Calculated properties

| Crystal | Symmetry | Case | Functional | Result |
|---|---|---|---|---|
| orthorhombic Nb₄ZnAg₂Al₆Si₃ | Pmm2 | - | PET-OMat-S (machine-learned potential) | enthalpy of formation -0.27 eV atom⁻¹ |
| hexagonal YbC₆ | P6₃/mmc | neutral ytterbium-site vacancy (V_Yb), 56-atom supercell | RPBE | N(E) within ~0.4 eV of E_F 0.207 states/eV per atom |
| InGa2Al3Sb6 | C2 | - | DFT-PBE | enthalpy of formation -0.15 eV atom⁻¹ |
| AlIn3O6 | Cm | - | DFT-PBE | mean bond length at the In site for 4-fold coordination 2.112 Å; mean bond length at the Al site for 4-fold coordination 1.960 Å |